With r²SCAN + Boltzmann transport with a constant mean free path, we obtain for BaCu$_2$Ga in R-3m (cell and coordinates from the r²SCAN meta-GGA) (remark: this method missed its lab check; so anisotropic that a polycrystal's value can lie far from the mean) an apparent carrier concentration from the magnitude of the mean Hall coefficient at 295 K of 3.91 ×10²² cm⁻³ and a Hall mobility at 295 K normalized to a 1 nm mean free path of 1.11 cm²/(V s). Calculations on the reaction Mo(CH3NCH2)(N(CH3)2)* → Mo(N(CH3)2)* + CH3NCH2* on Si-terminated Mo3Si(110) with rev-vdW-DF2 (remark: this method puts whole depositions too far uphill) yield a Δ$_r$E for separately adsorbed species of 0.55 eV. With harmonic transition-state theory on RPBE//rev-vdW-DF2, we obtain for the formation of Rh* and F* from RhF* on the Rh(111) surface with I preadsorbed at an areal density of 4.0 nm⁻² (surface cell area 1.01 nm²) (remark: the saddle has no imaginary mode on a rigid slab) a log10 k$_{fwd}$ (s⁻¹) at 200 °C of 6.1, a log10 k$_{fwd}$ (s⁻¹) at 300 °C of 7.1, a log10 k$_{fwd}$ (s⁻¹) at 400 °C of 7.8 and a log10 of the site-normalized backward rate constant in s⁻¹ at unit coverages, 300 °C of 10.2. Calculations on the reaction Si-H* + MoCl5 → Si-MoCl4* + HCl on Si(100) (2×1) reconstructed surface with every dimer atom capped by one H (1.18 nm² supercell) with optB88-vdW//r²SCAN+rVV10 (remark: r2SCAN+rVV10 missed its lab check on barriers) yield an activation energy from the adsorbed state of 0.84 eV and a transition-state energy relative to the separated reactants of -0.05 eV. With ωB97M-V//ωB97X-D3(BJ), we obtain for the gas-phase ligand-exchange reaction TiF$_4$ + Si$_2$H$_6$ → TiHF$_3$ + SiH$_3$SiH$_2$F (remark: not checked against measurements) a Δ‡H at 298 K (singlet PES, referenced to separated reactants) of 107.5 kJ mol⁻¹. Calculations on electron-attachment-induced NH$_2$ loss from gas-phase SiH$_2$(NH$_2$) giving SiH$_2$⁻ with CCSD(T)//ωB97X-D3(BJ) (remark: not checked against measurements) yield a thermodynamic energy threshold E$_{thr}$ at 0 K of 2.34 eV. Calculations on a substitutional nitrogen impurity (N_O) in amorphous In-Ga-Zn-O of composition In:Ga:Zn = 3:2:1 (host O site with Ga/Zn/Zn/In neighbours originally at 1.87/2.04/2.09/2.10 Å, E$_F$ at CB minimum, w.r.t. ½N$_2$ and ½O$_2$) with HISS (remark: a learned potential made the glass; not checked against measurements, and a related check on crystals missed; one site in one model; includes a lasting rearrangement of the glass) yield an E^f (q = +1) of 6.92 eV. With r²SCAN+rVV10 on rescaled rev-vdW-DF2 geometries, we obtain for B in place of one W atom 5.1 Å below the Si-terminated tetragonal WSi2(112) surface (B relaxes off the site) (remark: the same calculation in rev-vdW-DF2 missed its lab check on pure metals) a substitution energy of B for W (B referenced to gas-phase BH$_3$ minus 3/2 H$_2$, W to solid W) of 3.90 eV. With DFT-r2SCAN, we obtain for V_Zn decorated with H near the a-Al$_2$O$_3$/a-InGaZn$_4$O$_7$ interface (2.4 Å deep in a-InGaZn$_4$O$_7$, measured from interface 1) (remark: one site in one model; this method missed its lab check) an oxygen-hydrogen bond length, charge state -1 of 0.975 Å, an O-H stretch harmonic vibrational frequency in the -1 charge state of 3563 1/cm, an anharmonic O-H stretch vibration wavenumber, q = -1 of 3352 1/cm, a harmonic O-D bond-stretching wavenumber, charge state q = -1 of 2594 1/cm and an O-D local vibrational mode (LVM) frequency with anharmonic correction, charge state -1 of 2482 1/cm. Calculations on Ag solute substituting for Nb at the edge dislocation with Burgers vector 1/2⟨111⟩ in Nb in Im-3m (b = 1/2⟨111⟩, line direction ⟨112⟩, slip plane (110), defect spacing of 8.0 Å along the line) with DFT-PBEsol yield an Ag nearest-neighbour distance at the dislocation core of 2.63 Å, a q_Löwdin(Ag) at the dislocation core of 0.61 e, a distance r from the core center, most stable site of 2.1 Å and an excess Voronoi volume of the lowest-energy site, evaluated in the undecorated dislocation core of -3.1 %. Calculations on an O atom (bonded to 3 In and 1 Ga; 3.21 Å from the defect) at an O vacancy holding one H (charge +1; as H on metal; the missing O was bonded to 3 In and 1 Ga; nearest metals Ga at 1.7 Å, In at 2.2 Å, In at 2.5 Å, Ga at 3.3 Å and In at 3.4 Å) in amorphous In-Ga oxide (In:Ga = 3:1) with DFT-r2SCAN (remark: not checked against measurements; a learned potential made the glass; without the cell's charged background, about 0.2 eV higher per unit of positive charge; with the core hole its sign may differ) yield an initial-state O 1s core-level shift (CLS) from the mean O binding energy in the defect-free film of 0.05 eV and an initial-state contribution to the O 1s binding energy shift, referenced to the same atom with no defect present of 0.03 eV. With ωB97M-V//ωB97X-D3(BJ), we obtain for the bimolecular gas-phase addition step CH$_3$OH + MoO$_2$Br$_2$ → MoO(CH$_3$O)(OH)Br$_2$ an Eckart tunneling correction factor for the highest transition state at 100 °C of 4.2, an Eckart tunneling correction factor for the highest transition state at 200 °C of 2.3, an Eckart tunneling correction factor for the highest transition state at 300 °C of 1.7 and an Eckart tunneling correction factor for the highest transition state at 400 °C of 1.5. Calculations on the gas-phase reaction Rh(thd)3 + H2 → RhH(thd)2 + Hthd (thd: 2,2,6,6-tetramethyl-3,5-heptanedionato) with transition-state theory on r²SCAN-D4//PBE0-D3(BJ) (remark: not checked against measurements; oxidative addition wasn't searched) yield a log10 of the effective first-order rate constant in s⁻¹ for 100 Pa of coreactant at 200 °C of -12.8, a log10 of the effective first-order rate constant in s⁻¹ for 100 Pa of coreactant at 300 °C of -9.7 and a log10 of the effective first-order rate constant in s⁻¹ for 100 Pa of coreactant at 400 °C of -7.5. Calculations on layer of C adatoms on the (111) surface of NiSi with mixed Ni-Si termination (surface cell area 1.16 nm²) with RPBE//rev-vdW-DF2 (remark: not checked against measurements; the surface itself rearranges; at best metastable in rev-vdW-DF2; lies above a mixture of thinner and denser layers in rev-vdW-DF2) yield an average formation energy per adsorbate at a coverage of 12.1 nm⁻², relative to gas-phase CH$_4$ and H$_2$ of 2.73 eV. With DFT-HSE06, we obtain for interstitial C in 3C-SiC in F-43m (3C polytype, charge 0, spin 1, about D2d symmetry, nucleus: Si with 4 C at 1.87 to 1.89 Å, 7.33 Å from the atom with the most spin, mean of 8 alike) a site spin magnetisation (Voronoi-cell integration) of 0.002 electrons and a s contribution to the site's PAW-sphere spin magnetisation of 0.001 electrons. Calculations on wurtzite AlN with Ga on 8.33% of the cation sites (stress-free, one quasi-random Al44Ga4N48 cell) with DFT-HSE06 (remark: this method missed its lab check) yield a calculated energy gap (counting any defect levels) of 5.37 eV. With DFT-HSE06, we obtain for Al on C's site in C in Fd-3m (charge +1, spin 1, about C3v symmetry, nucleus: C with 4 C at 1.53 to 1.55 Å, 2.35 Å from the atom with the most spin, mean of 9 alike) (remark: probably depends on the cell's size) a ¹³C hyperfine A-tensor eigenvalue closest to zero of 3.27 MHz, an A(¹³C) principal value (second largest in magnitude) of 3.52 MHz, a ¹³C hyperfine tensor eigenvalue with the largest absolute value of 10.9 MHz and a part of the ¹³C hyperfine constant a$_{iso}$ due to core-electron spin polarization of -2.71 MHz. With DFT-PBEsol, we obtain for O occupying an interstitial site at an asymmetric Σ = 75 grain boundary (52.2°, boundary planes (3 -4 0) and (2 -11 10)) in CsCl-type RuAl (MLFF-screened site, rank 90 out of 127 counting from the most stable, areal solute concentration 0.75 atoms/nm²) (remark: not checked against measurements) an E$_{seg}$ (vs. most stable site in bulk RuAl, negative = bound) of 0.12 eV. With DFT-r2SCAN, we obtain for an O atom (bonded to 3 In; 3.15 Å from the defect) at interstitial H (charge -1; as H on metal; nearest metals In at 1.8 Å, In at 2.0 Å, In at 2.9 Å, In at 3.0 Å and Ga at 3.0 Å) in a-In–Ga–Zn–O with cation ratio In:Ga:Zn = 4:1:1 (remark: such values missed their lab check; a learned potential made the glass; usually not the lowest form at this charge) a ¹⁷O NMR quadrupolar coupling parameter C_Q of 4.89 MHz and an asymmetry η$_Q$ of the quadrupole coupling tensor of 0.78. With r²SCAN on r²SCAN+rVV10 geometries, we obtain for a Si atom (bonded to 3 H and N, and to 2 W of the surface) of intact adsorbed trisilylamine on bare W(110) surface (adsorbed at a surface density of 0.88 × 10¹⁴ per cm²) (remark: partly dissociated, with a bond stretched by over 18%; at best metastable, as a reacted form is lower) a ground-state q$_{Bader}$(Si) of 1.96 e, a net Bader charge of the core-ionized silicon atom, core-hole charge included of 1.01 e and an adsorbate Bader electron gain in the core-hole state (overstates charge transfer) of 1.04. Calculations on Hf$_{0.5}$Zr$_{0.5}$O$_2$ with the antipolar Pbca structure (film constrained in plane to the (001) net of the polar phase, biaxially strained by -2%, own lowest-energy orientation, alloy modeled by one Hf$_{16}$Zr$_{16}$O$_{64}$ SQS) with r²SCAN+rVV10 (remark: not checked against measurements) yield a shortest pseudocubic lattice parameter of 4.939 Å, an intermediate pseudocubic lattice constant of 5.145 Å and a longest pseudocubic axis of 5.244 Å. Calculations on the aqueous cleavage of the Si-O bond of Si(OH)2-O in the ring Si(OH)2O(SiH2O)3 (a cluster model of SiO2) by HF (3 further explicit waters, etchant at 1 mol/L, associative path) with ωB97M-V/SMD//B3LYP-D4 (remark: this method missed its lab check) yield a product-complex free energy at 25 °C, referenced to the free reactants of 11.3 kJ mol⁻¹. With ωB97M-V//r²SCAN+rVV10, we obtain for the reaction InMe3 → InC2H6* + CH3* (InMe3 = trimethylindium) on a-Al$_2$O$_3$ (7.2 OH/nm²) (1.11 nm² supercell) (remark: r2SCAN+rVV10 missed its lab check on barriers; includes a surface proton's move; one patch of a glass that a learned potential made; the slab has a lower form) an activation energy from the adsorbed state of 0.42 eV. With HISS, we obtain for V_O near the interfaces of a HfO$_2$/SiO$_2$ bilayer on Si(001) (2.6 Å into the amorphous SiO2 from interface 4, the lower (001) face of Si against SiO2, at a site bonded to 2 Si, Fermi level at the VBM of Si, against O2 molecules) (remark: one site in one model; not converged with the cell's size; not checked against measurements) a defect formation energy E$_f$ for q = +2 of 7.16 eV and a defect formation energy E$_f$ for q = +1 of 6.77 eV. Calculations on B3-type GaN:Hf with cation-site occupancies of 6.25% Hf and 2.08% compensating vacancies (zero stress, one Ga$_{44}$Hf$_3$N$_{48}$ special quasirandom structure (SQS)) with r²SCAN+rVV10 yield an average Bader charge of Ga of 1.65 e, an average Bader charge of Hf of 2.32 e and an average Bader charge of N of -1.66 e. Calculations on an O dangling bond (backed by one Si) with added H near the interface of SiO2 on Si(001) (model 4) (7.4 Å deep in a-SiO$_2$, measured from interface 1) with DFT-r2SCAN (remark: one site in one model; shallow levels aren't counted; a lower structure may be missing) yield a thermodynamically stable charge state across the entire band gap of Si of 0.00 e. Calculations on the gas-phase dissociative ionization e⁻ + HfH(vinyl)3 → HfH(vinyl)2 + C2H3⁺ + 2 e⁻ with CCSD(T)//ωB97X-D3(BJ) (remark: not checked against measurements) yield a thermodynamic energy threshold E$_{thr}$ at 0 K of 12.41 eV. With scalar-relativistic r²SCAN, we obtain for an isolated pair of neutral K and Rh atoms (lowest electronic state found, classical scattering by the repulsive part of the potential, K striking Rh at rest, by laboratory energy) (remark: not checked against measurements) a cross-section for nuclear stopping at an energy of 138 eV of 209 eV Å², a cross-section for nuclear stopping at an energy of 414 eV of 395 eV Å², a cross-section for nuclear stopping at an energy of 1380 eV of 723 eV Å² and a cross-section for nuclear stopping at an energy of 4140 eV of 1070 eV Å². Calculations on Co grown pseudomorphically on Fe(110) with r²SCAN+rVV10 (remark: this method missed its lab check on wetting) yield a −E$_{ads}$ per atom for the first monolayer, relative to free atoms (positive = bound) of 5.15 eV and an overlayer-to-subsurface energy difference per atom, E$_{sub}$ − E$_{surf}$, for the first ML capped by one substrate layer of -0.03 eV. Calculations on NaCl-type GaN with zinc substituting for 6.25% of the cations and charge-balancing vacancies at 2.08% of the nitrogen positions (zero stress, one Ga$_{45}$Zn$_3$N$_{47}$ special quasirandom structure (SQS)) with HSE06 on r²SCAN+rVV10 geometries (remark: the same calculation in r2SCAN+rVV10 missed its lab check) yield an energy referenced to the wurtzite polymorph of 864.0 meV per formula unit. With transition-state theory on rev-vdW-DF2//r²SCAN+rVV10, we obtain for (1-ethyl-1,4-cyclohexadiene)(ethylbenzene)ruthenium adsorbed on a full inhibitor layer of acetic acid (bound by AcOH → C2H3O2* + ½ H2; 5.6 per nm²), less one molecule per cell, on clean TiN(100) (1.78 nm² supercell) (remark: not checked against measurements; with estimated vibrations) an Arrhenius activation energy of molecular desorption at 250 °C of 0.77 eV, a log10[k$_{des}$,mol (s⁻¹)] at 150 °C of 9.8, a log10[k$_{des}$,mol (s⁻¹)] at 250 °C of 11.6 and a log10[k$_{des}$,mol (s⁻¹)] at 350 °C of 12.8. With ωB97M-V//ωB97X-D3(BJ), we obtain for the gas-phase dissociative ionization e⁻ + Ti(C5Me5)(OMe)3 → Ti(C5Me5)(OMe)2⁺ + OCH3 + 2 e⁻ (remark: not checked against measurements) a thermodynamic energy threshold E$_{thr}$ at 0 K of 9.53 eV.